Computed values

[PET-MAD-S 1.6 (machine-learned potential)] Pd3Zn2In (space group #123): elastic stiffness constant C44 = 67.70 GPa, isotropic Poisson ratio (VRH) = 0.367
[SevenNet-l3i5 (machine-learned potential)] V2Ni7 (space group C2/m): bulk modulus = 206 GPa